Computed values

| Crystal | Space group | System | Theory | Surface energy [J/m²] |
|---|---|---|---|---|
| spinel CuCr2Te4 | - | (311) slab | r2SCAN | 0.62 |
| Ba2Cu3Sn5 | Ibam | (010) slab | r2SCAN | 0.67 |